Simulation summary

a shorted capacitor of tetragonal (P4mm) KNbO3 (001) between VN(001) electrodes, 17 cation planes thick, ending in NbO2, rock-salt VN strained to fit the film, abrupt single-domain model, at the interface that the polarization points toward by r2SCAN+rVV10 (remark: not checked against measurements) -> areal density of contacts between niobium in the film and vanadium in the electrode 25.4 per nm², shortest Nb(film)–V(electrode) distance 2.83 Å, average Nb(film)–V(electrode) bond length 2.83 Å